HSE run on D019 MoIr₃ finished: DOS within ~0.4 eV of EF = 0.506 states/eV per atom
HSE run on Ti4Ta3NbC8 (P-1), neutral Nb-on-Ta antisite (site 1 of 2), 32-atom cell finished: DOS within ~0.4 eV of EF = 0.244 states/eV per atom
optB88-vdW run on Hf4ZrS9Te (P3m1), neutral S vacancy (site 8 of 9), 45-atom cell finished: DOS within ~0.4 eV of EF = 0.301 states/eV per atom
r2SCAN+D3(BJ)-ATM run on HfIr₅Al₄ (P4/mmm) (remark: doubtful) finished: DOS within ~0.4 eV of EF = 0.176 states/eV per atom